Compound  System  Functional  Remark  Result
NaCl(110)/Mg(0001) interface  -  r2SCAN+rVV10 with HSE06 band edges  -  Φ_Bn 2.06 eV
monolayer MoSe2 on TiSe2  -  r2SCAN+rVV10 with HSE06 band edges  this method failed a lab check: a barrier's change between two contacts, against spectra  Φ_Bn 1.529 eV; Φ_Bp 0.276 eV
LaIr₅/N-terminated diamond(001) Schottky contact  -  r2SCAN with HSE06 band edges  this method failed its lab check  Φ_Bn 3.33 eV; Φ_Bp 1.96 eV
Ni3Si on Si(110), with segregated Te  -  r2SCAN with HSE06 band edges  this method failed its lab check  Φ_Bn 0.42 eV; Φ_Bp 0.70 eV
IrGe(101)/rhombohedral InSe(0001) interface  -  r2SCAN+rVV10 with HSE06 band edges  this method failed a lab check: a barrier's change between two metals on one substrate  Φ_Bn 0.04 eV; Φ_Bp 1.08 eV
Ti5Si3 on Si(001), with segregated Bi  -  r2SCAN with HSE06 band edges  this method failed its lab check  Φ_Bn 0.37 eV; Φ_Bp 0.75 eV
C₄₉-TiSi₂/Si(001) Schottky contact, with B segregation  -  r2SCAN with HSE06 band edges  this method failed its lab check  Φ_Bn 0.62 eV; Φ_Bp 0.50 eV
V₃Sb/Ge(110) Schottky contact  -  r2SCAN with HSE06 band edges  this method failed its lab check  Φ_Bn 0.62 eV; Φ_Bp 0.03 eV
Ni segregated on the Ti site at the C49-TiSi₂(131)/Si(111) contact interface  impurity sheet density 1.3×10¹⁴ cm⁻²  r2SCAN meta-GGA  another sort of site lies lower; a nearly equal site gives another shift; an idealized interface; this method failed its lab check  Φ_Bn 0.68 eV; valence-band Schottky barrier 0.10 eV
1L PdS₂ in contact with Cr(110)  -  r2SCAN+rVV10 with HSE06 band edges  the sheet didn't stay whole; this method failed a lab check: a barrier's change between two contacts, against spectra  Φ_Bn 1.46 eV; Φ_Bp 0.777 eV
Pt₅Ga₃/β-Ga₂O₃(100) Schottky contact  -  r2SCAN with HSE06 band edges  this method failed its lab check  Φ_Bn 0.53 eV; Φ_Bp 3.65 eV
Rh(100)/Sr₃Ti₂O₇(001) interface  -  r2SCAN+rVV10 with HSE06 band edges  this method failed a lab check: a barrier's change between two metals on one substrate  Φ_Bn 0.66 eV; Φ_Bp 2.79 eV
HfRu/InAlP₂(001) Schottky contact  -  r2SCAN with HSE06 band edges  this method failed its lab check  Φ_Bn 1.08 eV; Φ_Bp 1.15 eV
TbZn(110)/AlGa₃N₄(010) [wurtzite (11-20)] interface  -  r2SCAN+rVV10 with HSE06 band edges  this method failed a lab check: a barrier's change between two metals on one substrate; 4f levels left out  Φ_Bn 1.39 eV; Φ_Bp 2.34 eV
ZrC on 6H-SiC(0001)  -  r2SCAN with HSE06 band edges  this method failed its lab check  Φ_Bn 1.75 eV; Φ_Bp 1.16 eV
Sb on AlGaN2(0001)  -  r2SCAN with HSE06 band edges  this method failed its lab check  Φ_Bn 1.34 eV; Φ_Bp 2.84 eV